Relaxed structures from a DFT study of interstitial Pt at the 90° Shockley partial in Si (Fd-3m)

They can include metastable forms and reference structures, such as a clean host or a free molecule. Learned potentials proposed many of the starting structures, and made any amorphous part.

The defect in the dipole's cell (PtSi576), relaxed in r2SCAN:
577
Lattice="18.8602 -18.9094 0.0129 21.0645 18.9094 -0.0214 0 0 15.3992" pbc="T T T"
Si 19.645 -16.15 0.015
Si 21.832 -15.348 0.016
Si 15.076 -12.995 0.009
Si 21.741 -12.991 0.011
Si 17.297 -12.202 0.013
Si 23.926 -12.161 0.009
Si 10.554 -9.863 0.012
Si 17.266 -9.836 0.009
Si 23.901 -9.819 0.006
Si 19.491 -9.052 0.009
Si 19.521 -6.691 0.009
Si 26.131 -6.697 -0.001
Si 8.26 -5.885 0.006
Si 15.072 -5.896 0.002
Si 21.749 -5.902 0.006
Si 28.344 -5.928 0.021
Si 28.387 -3.58 0.034
Si 15.168 -3.53 0.002
Si 21.854 -3.543 0.007
Si 3.681 -2.758 0.017
Si 17.441 -2.757 0.002
Si 24.09 -2.753 0
Si 17.737 -0.408 0.011
Si 1.088 0.397 0.028
Si 20.252 2.745 0.004
Si 34.003 2.713 0.011
Si 7.34 2.789 -0.002
Si 13.742 2.893 0.014
Si 22.499 3.542 0.004
Si 36.22 3.547 -0.003
Si 15.95 3.604 0.004
Si 29.386 5.845 0.009
Si 16.015 5.939 0.007
Si 22.614 5.9 0.001
Si 31.636 6.645 -0.006
Si 18.225 6.708 0.001
Si 24.859 6.677 0.004
Si 24.892 9.044 0
Si 11.643 9.061 -0.012
Si 18.249 9.053 0.003
Si 13.848 9.827 0.021
Si 20.456 9.848 -0.004
Si 27.128 9.827 0.009
Si 20.423 12.203 -0.006
Si 27.104 12.203 -0.003
Si 16.024 12.931 -0.011
Si 22.632 12.994 -0.008
Si 22.538 15.353 -0.01
Si 18.105 16.136 -0.013
Si 3.352 -0.399 0.078
Si 7.63 0.426 0.068
Si 29.222 3.473 0.066
Si 13.825 12.161 0.054
Si 30.601 -2.842 0.151
Si 13.346 0.611 0.26
Si 31.174 -0.674 0.85
Si 11.134 0.615 1.252
Si 33.382 -0.62 1.715
Si 11.719 -3.426 1.803
Si 10.578 2.866 1.757
Si 16.326 -16.145 1.935
Si 18.527 -15.345 1.939
Si 18.427 -12.988 1.935
Si 25.026 -12.96 1.92
Si 13.912 -12.245 1.936
Si 20.633 -12.199 1.934
Si 13.9 -9.856 1.927
Si 20.6 -9.843 1.93
Si 27.188 -9.82 1.905
Si 16.139 -9.058 1.936
Si 29.406 -9.095 1.924
Si 9.432 -9.044 1.939
Si 22.807 -9.044 1.932
Si 29.402 -6.775 1.932
Si 16.169 -6.684 1.938
Si 22.835 -6.695 1.93
Si 9.436 -6.639 1.926
Si 18.416 -5.907 1.935
Si 25.049 -5.913 1.925
Si 11.687 -5.825 1.866
Si 25.137 -3.563 1.928
Si 4.835 -3.536 1.945
Si 18.518 -3.544 1.938
Si 33.761 -2.915 1.937
Si 20.768 -2.754 1.928
Si 14.056 -2.703 1.905
Si 21.043 -0.403 1.911
Si 27.623 -0.441 1.907
Si 23.315 0.384 1.863
Si 37.712 0.403 1.91
Si 23.591 2.736 1.927
Si 4.078 2.76 1.93
Si 16.962 2.753 1.934
Si 19.187 3.544 1.931
Si 25.87 3.491 1.932
Si 6.229 3.607 1.902
Si 12.711 3.728 1.919
Si 32.74 5.818 1.927
Si 19.295 5.899 1.926
Si 25.983 5.866 1.919
Si 12.735 6.036 1.928
Si 14.949 6.738 1.931
Si 21.519 6.696 1.925
Si 8.344 6.767 1.859
Si 28.267 9.025 1.932
Si 14.954 9.065 1.941
Si 21.555 9.056 1.923
Si 17.154 9.842 1.927
Si 23.78 9.845 1.922
Si 17.12 12.184 1.927
Si 23.756 12.21 1.92
Si 19.31 12.988 1.919
Si 25.98 13.007 1.922
Si 19.213 15.339 1.912
Si 21.398 16.142 1.912
Si 21.083 18.501 1.921
Si 31.595 -6.009 2.02
Si 27.352 -2.792 1.962
Si 7.058 -2.707 1.953
Si 14.527 -0.375 2.006
Si 4.482 0.413 1.998
Si 16.743 0.399 1.957
Si 32.763 3.414 1.951
Si 28.252 6.622 1.952
Si 31.574 -3.683 2.091
Si 6.794 -0.341 2.104
Si 30.44 2.66 2.088
Si 29.81 0.295 2.443
Si 11.233 -0.343 3.459
Si 34.285 0.341 3.707
Si 9.469 3.682 3.692
Si 26.09 -9.073 3.837
Si 12.777 -9.033 3.843
Si 26.092 -6.746 3.849
Si 12.792 -6.633 3.822
Si 24.07 -2.765 3.848
Si 10.659 -2.65 3.75
Si 24.283 -0.411 3.827
Si 36.586 -0.417 3.792
Si 1.104 0.403 3.842
Si 26.502 0.354 3.784
Si 34.01 2.708 3.839
Si 13.683 2.781 3.825
Si 22.503 3.54 3.849
Si 36.228 3.535 3.838
Si 22.625 5.903 3.844
Si 9.451 6.007 3.761
Si 18.207 6.685 3.85
Si 24.873 6.685 3.84
Si 11.643 6.772 3.849
Si 18.238 9.034 3.848
Si 24.909 9.06 3.842
Si 20.445 9.837 3.848
Si 27.15 9.858 3.848
Si 20.414 12.193 3.844
Si 27.147 12.25 3.841
Si 22.621 12.984 3.842
Si 22.52 15.341 3.837
Si 18.114 16.143 3.839
Si 19.649 -16.147 3.865
Si 21.835 -15.344 3.866
Si 15.073 -13.009 3.857
Si 21.736 -12.993 3.859
Si 17.295 -12.212 3.859
Si 23.928 -12.196 3.855
Si 10.547 -9.872 3.861
Si 23.891 -9.853 3.853
Si 17.266 -9.848 3.856
Si 19.49 -9.061 3.856
Si 19.521 -6.702 3.854
Si 28.307 -6.044 3.854
Si 15.054 -5.871 3.861
Si 21.745 -5.908 3.854
Si 8.323 -5.805 3.86
Si 28.325 -3.737 3.868
Si 21.845 -3.553 3.85
Si 34.827 -3.624 3.886
Si 15.126 -3.494 3.867
Si 8.311 -3.39 3.85
Si 3.656 -2.767 3.86
Si 17.418 -2.745 3.864
Si 3.336 -0.406 3.866
Si 17.716 -0.395 3.918
Si 13.429 0.423 3.898
Si 19.986 0.394 3.867
Si 20.258 2.745 3.856
Si 26.961 2.684 3.875
Si 7.297 2.891 3.853
Si 15.899 3.552 3.854
Si 29.354 5.812 3.908
Si 15.992 5.903 3.855
Si 31.607 6.634 3.854
Si 11.639 9.091 3.856
Si 13.857 9.813 3.874
Si 13.844 12.136 3.907
Si 16.025 12.946 3.864
Si 30.458 -2.875 4.035
Si 29.295 3.407 3.983
Si 7.706 0.602 4.119
Si 29.874 -0.649 4.636
Si 9.908 0.606 5.121
Si 27.654 -0.626 5.556
Si 10.445 2.85 5.625
Si 11.709 -3.436 5.736
Si 33.42 -0.439 5.721
Si 37.711 0.395 5.709
Si 8.358 6.746 5.711
Si 21.113 18.508 5.744
Si 16.312 -16.156 5.787
Si 18.517 -15.357 5.791
Si 18.418 -12.998 5.787
Si 25.025 -12.946 5.793
Si 13.943 -12.208 5.78
Si 20.626 -12.209 5.786
Si 20.588 -9.854 5.784
Si 13.916 -9.832 5.767
Si 27.195 -9.831 5.757
Si 22.795 -9.064 5.778
Si 29.401 -9.069 5.792
Si 9.429 -9.048 5.786
Si 16.151 -9.049 5.778
Si 16.18 -6.683 5.775
Si 22.813 -6.719 5.78
Si 29.398 -6.748 5.8
Si 9.434 -6.647 5.782
Si 25.023 -5.952 5.775
Si 31.605 -6.013 5.842
Si 18.424 -5.908 5.778
Si 11.681 -5.833 5.76
Si 4.82 -3.552 5.775
Si 25.076 -3.619 5.779
Si 18.528 -3.549 5.777
Si 27.283 -2.911 5.774
Si 20.777 -2.754 5.777
Si 33.705 -2.803 5.783
Si 7.029 -2.71 5.766
Si 14.017 -2.697 5.815
Si 21.048 -0.404 5.786
Si 4.322 0.406 5.816
Si 16.585 0.405 5.843
Si 23.281 0.402 5.767
Si 16.947 2.748 5.783
Si 4.083 2.771 5.777
Si 23.587 2.751 5.778
Si 19.18 3.537 5.777
Si 25.862 3.526 5.779
Si 32.859 3.505 5.784
Si 6.239 3.628 5.796
Si 12.657 3.582 5.751
Si 12.703 5.927 5.759
Si 19.293 5.895 5.774
Si 25.969 5.893 5.774
Si 32.786 5.878 5.772
Si 14.916 6.691 5.781
Si 21.521 6.688 5.77
Si 28.226 6.664 5.8
Si 14.939 9.03 5.794
Si 21.555 9.048 5.77
Si 28.257 9.05 5.78
Si 17.146 9.81 5.775
Si 23.78 9.834 5.768
Si 17.125 12.151 5.773
Si 23.751 12.198 5.764
Si 19.309 12.984 5.769
Si 25.972 12.994 5.764
Si 19.221 15.342 5.765
Si 21.408 16.145 5.765
Si 31.581 -3.692 5.894
Si 6.529 -0.376 5.878
Si 14.263 -0.336 5.944
Si 30.633 2.67 5.879
Si 31.243 0.369 6.199
Si 9.814 -0.374 7.306
Si 26.72 0.333 7.538
Si 10.409 -2.682 7.593
Si 24.415 -0.411 7.638
Si 34.518 0.363 7.612
Si 9.464 3.673 7.585
Si 9.442 5.996 7.638
Si 19.654 -16.15 7.713
Si 21.839 -15.348 7.715
Si 15.074 -12.999 7.71
Si 21.743 -12.991 7.71
Si 17.295 -12.204 7.712
Si 23.927 -12.162 7.709
Si 10.55 -9.867 7.712
Si 17.263 -9.838 7.709
Si 23.901 -9.821 7.706
Si 12.786 -9.054 7.693
Si 19.488 -9.054 7.708
Si 26.108 -9.041 7.683
Si 12.814 -6.668 7.671
Si 19.517 -6.694 7.709
Si 26.128 -6.702 7.698
Si 8.259 -5.883 7.705
Si 15.07 -5.898 7.702
Si 21.744 -5.905 7.706
Si 28.341 -5.936 7.721
Si 28.385 -3.592 7.729
Si 34.812 -3.638 7.683
Si 8.186 -3.51 7.694
Si 15.167 -3.531 7.702
Si 21.844 -3.547 7.707
Si 3.684 -2.759 7.716
Si 17.44 -2.758 7.703
Si 24.076 -2.757 7.699
Si 17.733 -0.408 7.711
Si 36.73 -0.414 7.662
Si 1.097 0.397 7.726
Si 19.97 0.396 7.694
Si 20.252 2.745 7.704
Si 27.011 2.691 7.663
Si 34.016 2.7 7.711
Si 7.34 2.788 7.698
Si 13.74 2.893 7.714
Si 29.325 3.43 7.727
Si 22.501 3.543 7.703
Si 36.228 3.546 7.7
Si 15.948 3.604 7.705
Si 29.359 5.829 7.709
Si 16.015 5.939 7.707
Si 22.614 5.902 7.7
Si 31.609 6.64 7.695
Si 11.646 6.736 7.68
Si 18.226 6.706 7.7
Si 24.859 6.678 7.701
Si 24.891 9.046 7.698
Si 11.644 9.058 7.688
Si 18.25 9.051 7.702
Si 13.852 9.815 7.721
Si 20.457 9.846 7.695
Si 27.125 9.833 7.704
Si 20.425 12.202 7.693
Si 27.102 12.207 7.694
Si 16.023 12.935 7.687
Si 22.633 12.993 7.691
Si 22.542 15.351 7.689
Si 18.108 16.131 7.686
Si 30.601 -2.86 7.848
Si 3.358 -0.4 7.777
Si 7.63 0.426 7.767
Si 13.832 12.145 7.752
Si 13.347 0.611 7.96
Si 31.151 -0.619 8.361
Si 11.134 0.615 8.952
Si 33.349 -0.611 9.381
Si 11.72 -3.424 9.502
Si 10.577 2.866 9.457
Si 16.342 -16.146 9.629
Si 18.539 -15.344 9.635
Si 18.43 -12.988 9.633
Si 25.026 -12.961 9.62
Si 13.9 -12.256 9.633
Si 20.635 -12.198 9.632
Si 13.894 -9.863 9.625
Si 20.6 -9.842 9.629
Si 27.187 -9.823 9.604
Si 16.134 -9.063 9.635
Si 29.405 -9.101 9.623
Si 9.432 -9.039 9.636
Si 22.807 -9.044 9.631
Si 29.401 -6.782 9.63
Si 16.167 -6.687 9.638
Si 22.833 -6.694 9.629
Si 9.436 -6.635 9.625
Si 18.413 -5.909 9.635
Si 25.048 -5.913 9.623
Si 11.688 -5.823 9.565
Si 25.134 -3.562 9.624
Si 4.836 -3.536 9.646
Si 18.515 -3.545 9.639
Si 33.753 -2.904 9.628
Si 20.766 -2.754 9.63
Si 14.056 -2.702 9.605
Si 21.036 -0.402 9.615
Si 27.572 -0.434 9.558
Si 23.303 0.39 9.568
Si 37.729 0.403 9.603
Si 23.609 2.739 9.615
Si 4.079 2.759 9.631
Si 16.961 2.754 9.634
Si 32.733 3.378 9.628
Si 19.186 3.544 9.63
Si 25.902 3.493 9.61
Si 6.229 3.606 9.602
Si 12.71 3.728 9.619
Si 32.723 5.796 9.615
Si 19.296 5.898 9.627
Si 25.985 5.87 9.615
Si 12.735 6.035 9.629
Si 28.244 6.645 9.64
Si 14.95 6.736 9.633
Si 21.52 6.696 9.625
Si 8.343 6.765 9.559
Si 28.264 9.039 9.625
Si 14.955 9.063 9.644
Si 21.555 9.056 9.623
Si 17.155 9.841 9.625
Si 23.78 9.846 9.621
Si 17.122 12.182 9.622
Si 23.756 12.21 9.62
Si 19.313 12.984 9.618
Si 25.98 13.007 9.622
Si 19.218 15.335 9.609
Si 21.402 16.141 9.611
Si 21.095 18.5 9.618
Si 31.597 -6.028 9.712
Si 27.349 -2.793 9.651
Si 7.059 -2.707 9.653
Si 14.528 -0.374 9.707
Si 4.483 0.413 9.699
Si 16.745 0.4 9.66
Si 30.372 2.643 9.707
Si 31.583 -3.708 9.77
Si 6.795 -0.341 9.804
Si 29.763 0.336 9.944
Si 11.233 -0.343 11.159
Si 34.299 0.335 11.378
Si 9.469 3.682 11.393
Si 15.076 -13.008 11.55
Si 26.088 -9.075 11.536
Si 12.779 -9.029 11.541
Si 26.088 -6.749 11.547
Si 12.793 -6.63 11.52
Si 24.075 -2.76 11.547
Si 10.659 -2.65 11.45
Si 24.291 -0.405 11.524
Si 36.597 -0.42 11.472
Si 1.105 0.403 11.544
Si 26.511 0.365 11.474
Si 34.021 2.706 11.511
Si 13.683 2.781 11.525
Si 22.51 3.54 11.539
Si 36.235 3.536 11.519
Si 22.626 5.903 11.544
Si 9.451 6.006 11.462
Si 31.612 6.639 11.546
Si 18.207 6.685 11.55
Si 24.874 6.685 11.539
Si 11.643 6.772 11.55
Si 18.238 9.035 11.548
Si 24.91 9.061 11.541
Si 20.446 9.836 11.549
Si 27.15 9.859 11.549
Si 20.415 12.192 11.545
Si 27.147 12.251 11.543
Si 22.621 12.984 11.543
Si 22.521 15.34 11.538
Si 18.118 16.14 11.533
Si 19.65 -16.147 11.565
Si 21.835 -15.344 11.567
Si 21.736 -12.994 11.559
Si 17.297 -12.211 11.555
Si 23.928 -12.197 11.554
Si 10.55 -9.868 11.556
Si 23.89 -9.855 11.553
Si 17.268 -9.846 11.555
Si 19.492 -9.059 11.554
Si 19.523 -6.7 11.554
Si 28.302 -6.05 11.55
Si 15.055 -5.87 11.56
Si 21.747 -5.905 11.553
Si 8.323 -5.805 11.56
Si 28.321 -3.745 11.558
Si 21.849 -3.551 11.55
Si 34.831 -3.628 11.569
Si 15.127 -3.493 11.567
Si 8.311 -3.39 11.551
Si 3.656 -2.768 11.561
Si 17.42 -2.744 11.565
Si 3.337 -0.407 11.568
Si 17.72 -0.395 11.621
Si 13.429 0.424 11.598
Si 19.99 0.394 11.574
Si 20.263 2.746 11.551
Si 26.963 2.698 11.573
Si 7.296 2.891 11.554
Si 29.283 3.461 11.621
Si 15.899 3.552 11.555
Si 29.349 5.846 11.589
Si 15.992 5.903 11.557
Si 11.639 9.091 11.557
Si 13.857 9.815 11.576
Si 13.842 12.138 11.609
Si 16.026 12.943 11.556
Si 30.462 -2.902 11.69
Si 7.705 0.601 11.82
Si 29.869 -0.658 12.099
Si 9.908 0.606 12.822
Si 27.708 -0.611 13.218
Si 10.445 2.85 13.325
Si 11.709 -3.436 13.435
Si 33.483 -0.472 13.407
Si 37.702 0.396 13.404
Si 30.708 2.728 13.385
Si 8.358 6.748 13.411
Si 21.106 18.509 13.443
Si 16.304 -16.154 13.481
Si 18.511 -15.357 13.488
Si 18.417 -12.998 13.486
Si 25.025 -12.945 13.493
Si 13.96 -12.189 13.475
Si 20.625 -12.208 13.485
Si 20.59 -9.852 13.483
Si 13.926 -9.819 13.464
Si 27.195 -9.829 13.457
Si 22.798 -9.06 13.477
Si 29.401 -9.064 13.492
Si 9.431 -9.049 13.484
Si 16.159 -9.041 13.477
Si 16.185 -6.676 13.474
Si 22.819 -6.714 13.48
Si 29.397 -6.742 13.499
Si 9.435 -6.647 13.481
Si 31.6 -5.992 13.539
Si 18.429 -5.903 13.478
Si 25.03 -5.943 13.474
Si 11.682 -5.833 13.459
Si 4.819 -3.553 13.477
Si 25.093 -3.607 13.477
Si 18.533 -3.546 13.477
Si 27.305 -2.894 13.466
Si 20.783 -2.752 13.478
Si 33.721 -2.827 13.475
Si 7.028 -2.71 13.467
Si 14.017 -2.696 13.515
Si 21.065 -0.404 13.49
Si 4.321 0.407 13.518
Si 16.585 0.405 13.544
Si 23.306 0.398 13.476
Si 31.34 0.426 13.461
Si 16.95 2.747 13.482
Si 23.58 2.75 13.474
Si 4.082 2.771 13.479
Si 19.184 3.537 13.474
Si 25.844 3.531 13.472
Si 32.909 3.54 13.452
Si 6.238 3.629 13.497
Si 12.657 3.583 13.452
Si 12.703 5.928 13.46
Si 19.294 5.896 13.474
Si 25.969 5.895 13.475
Si 32.81 5.904 13.462
Si 14.915 6.694 13.482
Si 21.521 6.687 13.47
Si 28.229 6.663 13.498
Si 14.937 9.034 13.497
Si 21.555 9.047 13.47
Si 28.259 9.049 13.482
Si 17.146 9.812 13.474
Si 23.78 9.833 13.468
Si 17.124 12.152 13.47
Si 23.751 12.198 13.465
Si 19.307 12.986 13.469
Si 25.972 12.992 13.466
Si 19.218 15.343 13.464
Si 21.406 16.145 13.464
Si 31.576 -3.665 13.585
Si 6.528 -0.376 13.579
Si 14.263 -0.335 13.644
Si 9.814 -0.375 15.006
Si 10.408 -2.683 15.293
Si 24.466 -0.412 15.343
Si 26.799 0.334 15.251
Si 34.5 0.375 15.323
Si 9.465 3.675 15.284
Si 9.442 5.997 15.338
Si 12.79 -9.05 15.393
Si 26.109 -9.037 15.383
Si 12.816 -6.666 15.371
Si 34.815 -3.647 15.387
Si 8.185 -3.512 15.394
Si 36.717 -0.406 15.36
Si 19.975 0.395 15.392
Pt 30.382 1.381 15.366
Si 26.953 2.707 15.379
Si 11.646 6.739 15.38
